Calculated properties

(010) Ge₃SSeTe surface in Cm, No. 8, 6.0-Å-thick slab
functional: LAK
remark: doubtful: it includes the strain energy of another functional's geometry
surface energy σ: 0.28 J/m2

(101̄0) layered hexagonal aluminium nitride surface, 14.3-Å-thick slab
functional: PBE+D3
remark: doubtful: it includes the strain energy of another functional's geometry
surface energy σ: 2.21 J/m2

(110) Cd₂MgO₂S₂Zn surface in Amm2, No. 38, 8.7-Å-thick slab
functional: DFT-PBE
surface energy σ: 0.64 J/m2

sudburyite (palladium monoantimonide), (101̄0) surface plane, 3.5-Å-thick slab
functional: DFT-PBE
surface energy σ: 0.64 J/m2

(100) monoclinic yttrium(III) oxide surface in C2/m, No. 12, 18.2-Å-thick slab
functional: DFT (r2SCAN)
remark: doubtful: it includes the strain energy of another functional's geometry
surface energy σ: 1.30 J/m2
observed: Y2O3 (monoclinic, C2/m): mean surface energy 2.78 J/m² (surface enthalpy)

(010) 2-manganese tetraphosphide surface, 21.7-Å-thick slab
functional: MACE-MPA-0 (machine-learned potential)
surface energy σ: 0.76 J/m2

(112̄0) CdHg₂S₃ surface in P3m1, No. 156, 4.2-Å-thick slab
functional: PET-OMAD-S+D3(BJ) (machine-learned potential)
surface energy σ: 0.45 J/m2

(112̄0) InN₂Sc surface in P3m1, No. 156, 7.1-Å-thick slab
functional: DFT-PBE
surface energy σ: 1.38 J/m2

(112̄0) BrHg₂P surface in R3m, No. 160, 6.4-Å-thick slab
functional: PET-OMat-S (machine-learned potential)
surface energy σ: 0.04 J/m2

thortveitite (scandium pyrosilicate) in C2/m, No. 12, (110) surface plane, 15.2-Å-thick slab
functional: DFT (LDA)
remark: doubtful: it includes the strain energy of another functional's geometry
surface energy σ: 1.22 J/m2

(100) AlGeNa surface in P4/nmm, No. 129, 4.2-Å-thick slab
functional: MS2
remark: doubtful: it includes the strain energy of another functional's geometry
surface energy σ: 0.63 J/m2

Ag₂Se (silver(I) selenide) in Cmcm, No. 63, (100) surface plane, 6.8-Å-thick slab
functional: LAK
remark: doubtful: it includes the strain energy of another functional's geometry
surface energy σ: 0.38 J/m2

(100) tetragonal Ba-122 surface in I4/mmm, No. 139, 7.8-Å-thick slab
functional: DFT-PBEsol
remark: doubtful
surface energy σ: 1.32 J/m2

BaCu2As2 in I4/mmm, (101) surface, 11.8 Å film
functional: DFT-PBE
remark: doubtful: it includes the strain energy of another functional's geometry
surface energy σ: 0.52 J/m2

MnSn₂ (manganese distannide) in I4/mcm, No. 140, (101) surface plane, 8.2-Å-thick slab
functional: DFT-PBEsol
surface energy σ: 0.98 J/m2

HfSn2 in P6222, (0001) surface, 12.8 Å film
functional: PET-OMAD-S (machine-learned potential)
surface energy σ: 1.23 J/m2

(101̄0) wurtzite aluminium phosphide surface in P6₃mc, No. 186, 10.0-Å-thick slab
functional: r2SCAN+D3(BJ)
remark: doubtful: it includes the strain energy of another functional's geometry
surface energy σ: 1.06 J/m2

(112̄0) AsGa₂N surface in P3m1, No. 156, 5.4-Å-thick slab
functional: PET-MAD-S 1.6 (machine-learned potential)
surface energy σ: 0.40 J/m2

(010) GePd₂Si surface in P2₁/m, No. 11, 7.0-Å-thick slab
functional: DFT-PBEsol
surface energy σ: 1.46 J/m2

(112̄0) WC-type molybdenum monocarbide surface, 5.8-Å-thick slab
functional: DFT-PBEsol
surface energy σ: 3.74 J/m2

ZrTi2 in P-6m2, (11-20) surface, 4.7 Å film
functional: SevenNet-l3i5 (machine-learned potential)
surface energy σ: 1.13 J/m2

(112̄0) C₂PdRb₂ surface in P3̄m1, No. 164, 8.2-Å-thick slab
functional: DFT-PBE
surface energy σ: 0.32 J/m2

TiN (titanium mononitride), (001) surface plane, 8.5-Å-thick slab
functional: PET-MAD-S 1.6 (machine-learned potential)
surface energy σ: 1.30 J/m2

(100) CoFe₂Mn₂ surface in C2/m, No. 12, 17.2-Å-thick slab
functional: PET-OMat-S (machine-learned potential)
surface energy σ: 2.70 J/m2

(100) MoNTi surface in I4̄m2, No. 119, 8.4-Å-thick slab
functional: optB88-vdW
remark: doubtful: it includes the strain energy of another functional's geometry
surface energy σ: 2.03 J/m2

Fe3Al2Si3 in P-1, (010) surface, 11.8 Å film
functional: BLYP
remark: doubtful: it includes the strain energy of another functional's geometry
surface energy σ: 1.14 J/m2

(110) GePtZr surface in F4̄3m, No. 216, 4.3-Å-thick slab
functional: DFT-PBE
remark: doubtful: it includes the strain energy of another functional's geometry
surface energy σ: 1.70 J/m2

(100) tetragonal yttrium oxide fluoride surface in P4/nmm, No. 129, 9.5-Å-thick slab
functional: DFT (LDA)
remark: doubtful: it includes the strain energy of another functional's geometry
surface energy σ: 1.27 J/m2

(100) MnSiY surface in P4/nmm, No. 129, 7.7-Å-thick slab
functional: PET-OMat-S (machine-learned potential)
surface energy σ: 1.48 J/m2

(101̄0) wurtzite cadmium(II) sulfide surface, 14.3-Å-thick slab
functional: DFT-PBE
remark: doubtful: it includes the strain energy of another functional's geometry
surface energy σ: 0.32 J/m2

(0001) Rh₃W surface in P6₃/mmc, No. 194, 6.5-Å-thick slab
functional: DFT-PBE
surface energy σ: 2.59 J/m2

PdTe2 in P-3m1, (10-10) surface, 7.1 Å film
functional: DFT (LDA)
remark: doubtful: it includes the strain energy of another functional's geometry
surface energy σ: 0.62 J/m2